HfO2 (hafnium oxide) (Pca21, no. 29), zirconium atom occupying a hafnium lattice site next to a titanium atom occupying a hafnium lattice site (Zr(Hf)–Ti(Hf)), charge -2, spin 1, about C1 symmetry, nucleus: Hf with 7 O at 2.06 to 2.22 Å, 3.45 Å from the atom with the most spin by hybrid DFT (HSE06) (remark: the electron may be partly the host's own) => N↑ − N↓ in the atom's Voronoi cell 0.007 electrons, atomic d spin population ρd (PAW sphere) 0.006 electrons
m-zirconia, lanthanum atom occupying a zirconium lattice site next to an aluminum atom occupying a zirconium lattice site (La(Zr)–Al(Zr)), charge -1, spin 1/2, about C1 symmetry, nucleus: La with 7 O at 2.24 to 2.52 Å, part of the defect, 2.5 Å from the atom with the most spin by DD-PBE0 on HSE06 geometries (remark: this charge is never the stable one) => N↑ − N↓ in the atom's Voronoi cell 0.013 electrons
cassiterite (tin dioxide), indium atom occupying a tin lattice site next to an indium atom occupying a tin lattice site (In(Sn)–In(Sn)), charge 0, spin 1, about Cs symmetry, nucleus: Sn with 6 O at 2.05 to 2.08 Å, 7.4 Å from the atom with the most spin, mean of 2 alike by hybrid DFT (HSE06) => N↑ − N↓ in the atom's Voronoi cell 0.000 electrons, atomic d spin population ρd (PAW sphere) 0.001 electrons
cubic Y2O3 (Ia-3), N on O's site next to a vacancy of Y, charge 0, spin 1, on the Y site with 6 O at a mean 2.28 Å, about C1 symmetry, nucleus: Y with 5 O at 2.18 to 2.31 Å and 1 N at 2.75 Å, 2.75 Å from the atom with the most spin by hybrid DFT (HSE06) => N↑ − N↓ in the atom's Voronoi cell 0.019 electrons, s contribution to the site's PAW-sphere spin magnetisation 0.002 electrons, p-orbital spin population in the atom's PAW sphere 0.010 electrons, atomic d spin population ρd (PAW sphere) 0.009 electrons, Nf↑ − Nf↓ in the atom's PAW sphere 0.002 electrons
4H-silicon carbide, magnesium atom occupying a silicon lattice site next to a magnesium atom occupying a silicon lattice site (Mg(Si)–Mg(Si)), 4H polytype, charge 0, spin 2, on the hexagonal site of Si and the quasi-cubic site of Si, about C1 symmetry, nucleus: Si with 4 C at 1.84 to 1.88 Å, 3.89 Å from the atom with the most spin by DD-PBE0 on HSE06 geometries (remark: a state with opposed spins is lower; the ground state is unsure) => N↑ − N↓ in the atom's Voronoi cell 0.010 electrons
hexagonal La2O3 (P-3m1), Hf on La's site next to interstitial H, charge -1, spin 1/2, about Cs symmetry, nucleus: La with 7 O at 2.34 to 2.76 Å, 3.75 Å from the atom with the most spin by DD-PBE0 on HSE06 geometries (remark: a lower, rearranged state exists; the cell is far too small for this state) => N↑ − N↓ in the atom's Voronoi cell 0.086 electrons
c-silicon, chromium at an interstitial site next to substitutional gold (Cr(i)–Au(Si)), charge 0, spin 3/2, about C3v symmetry, nucleus: Au with 4 Si at 2.32 to 2.50 Å and 1 Cr at 2.61 Å, part of the defect, 2.61 Å from the atom with the most spin by r²SCAN on HSE06 geometries (remark: may be spin-contaminated; sensitive to the k-mesh) => N↑ − N↓ in the atom's Voronoi cell -0.183 electrons
ordered Hf0.5Zr0.5O2 (Pc, no. 7), tantalum atom occupying a hafnium lattice site next to an aluminum atom occupying a hafnium lattice site (Ta(Hf)–Al(Hf)), polar orthorhombic phase, Hf and Zr in alternate (001) planes, charge -1, spin 1/2, about C1 symmetry, nucleus: Ta with 7 O at 1.97 to 2.34 Å, part of the defect and with the most spin by DD-PBE0 on HSE06 geometries => N↑ − N↓ in the atom's Voronoi cell 0.679 electrons
β-silicon nitride (P63/m, no. 176), iridium atom occupying a silicon lattice site (Ir(Si)), charge -2, spin 1/2, about C1 symmetry, nucleus: Si with 4 N at 1.64 to 1.76 Å, 3.14 Å from the atom with the most spin by PBEsol on HSE06 geometries (remark: the ground state is unsure) => N↑ − N↓ in the atom's Voronoi cell 0.009 electrons
zinc-blende gallium arsenide (F-43m, no. 216), missing gallium atom next to a silicon atom occupying a gallium lattice site (V(Ga)–Si(Ga)), charge 0, spin 1, about C1 symmetry, nucleus: Si with 4 As at 2.36 to 2.40 Å, part of the defect, 6.11 Å from the atom with the most spin by DD-PBE0 on HSE06 geometries (remark: the ground state is unsure) => N↑ − N↓ in the atom's Voronoi cell 0.010 electrons
zinc-blende GaP (F-43m), Sn on P's site, charge +1, spin 1, about C3v symmetry, nucleus: P with 4 Ga at 2.34 to 2.38 Å, 3.88 Å from the atom with the most spin, mean of 6 alike by r²SCAN on HSE06 geometries (remark: the ground state is unsure) => N↑ − N↓ in the atom's Voronoi cell 0.070 electrons
wurtzite GaN (P63mc), Mn on Ga's site next to P on N's site, charge +1, spin 3/2, about Cs symmetry, nucleus: P with 1 Mn at 2.21 Å and 3 Ga at 2.25 to 2.26 Å, part of the defect, 2.21 Å from the atom with the most spin by hybrid DFT (HSE06) => N↑ − N↓ in the atom's Voronoi cell -0.178 electrons, s contribution to the site's PAW-sphere spin magnetisation -0.010 electrons, p-orbital spin population in the atom's PAW sphere -0.127 electrons, atomic d spin population ρd (PAW sphere) 0.010 electrons
wurtzite aluminum nitride, scandium atom occupying an aluminum lattice site next to a calcium atom occupying an aluminum lattice site (Sc(Al)–Ca(Al)), charge +1, spin 1, about Cs symmetry, nucleus: Sc with 4 N at 2.02 to 2.08 Å, part of the defect, 4.7 Å from the atom with the most spin by PBEsol on HSE06 geometries => N↑ − N↓ in the atom's Voronoi cell 0.003 electrons
hafnon (hafnium silicate), titanium atom occupying a hafnium lattice site next to antisite silicon on the hafnium sublattice (Ti(Hf)–Si(Hf)), charge -1, spin 1/2, about Cs symmetry, nucleus: Si with 4 O at 1.63 to 1.65 Å, 3.12 Å from the atom with the most spin by hybrid DFT (HSE06) => N↑ − N↓ in the atom's Voronoi cell 0.001 electrons, s contribution to the site's PAW-sphere spin magnetisation 0.001 electrons, p-orbital spin population in the atom's PAW sphere 0.001 electrons
α-alumina (R-3c, no. 167), manganese atom occupying an aluminum lattice site (Mn(Al)), charge +1, spin 3/2, about C3 symmetry, nucleus: Mn with 6 O at 1.87 to 1.92 Å, part of the defect and with the most spin by DD-PBE0 on HSE06 geometries => N↑ − N↓ in the atom's Voronoi cell 2.994 electrons
zinc-blende Si0.5Ge0.5, zinc atom occupying a silicon lattice site (Zn(Si)), an ordered alloy, charge -1, spin 1/2, about Cs symmetry, nucleus: Si with 4 Ge at 2.40 to 2.41 Å, 6.05 Å from the atom with the most spin, mean of 2 alike by PBEsol on HSE06 geometries (remark: probably depends on the cell's size) => N↑ − N↓ in the atom's Voronoi cell 0.024 electrons
quartz (silica) (P3221, no. 154), copper at an interstitial site next to a hafnium atom occupying a silicon lattice site (Cu(i)–Hf(Si)), charge 0, spin 1/2, about C1 symmetry, nucleus: Cu with 2 O at 2.14 to 2.17 Å and 1 Hf at 2.61 Å, part of the defect and with the most spin by r²SCAN on HSE06 geometries (remark: this charge is never the stable one) => N↑ − N↓ in the atom's Voronoi cell 0.442 electrons